Computed values

compound & space group & case & theory & remark & result \\
\hline
Ruddlesden-Popper distrontium titanate & I4/mmm & electrons as charge carriers & HSE06 + spin-orbit coupling & - & Seebeck coefficient at 600 K and a carrier concentration of 1e+18 cm⁻³ -599 uV/K; Seebeck coefficient at 600 K and a carrier concentration of 1e+19 cm⁻³ -401 uV/K; Seebeck coefficient at 600 K and a carrier concentration of 1e+20 cm⁻³ -203 uV/K; Seebeck coefficient at 600 K and a carrier concentration of 1e+21 cm⁻³ -41 uV/K \\
KRh$_2$As$_2$ & I4/mmm & - & r2SCAN & - & frequency-pressure slope of the highest phonon mode 4.2 cm-1/GPa; mode Grüneisen parameter γ of the highest optical phonon 0.71; lowest mode gamma of vibrations at 50 cm-1 or higher 0.4; bulk modulus 45 GPa \\
SrZrGe$_2$O$_7$ & C2 & - & r2SCAN & signs depend on the cell's orientation & r12 Pockels coefficient -0.40 pm/V; r22 Pockels coefficient -0.17 pm/V \\
In$_2$HfO$_5$ & Pnma & - & r2SCAN & - & average on-site force constant of In 196 N/m; average on-site force constant of Hf 487 N/m; average on-site force constant of O 201 N/m \\